G0W0 with spin-orbit coupling predicts that ordered CsI₂.₅Br₀.₅ (P2₁/m) has a calculated E_gap of 3.42 eV.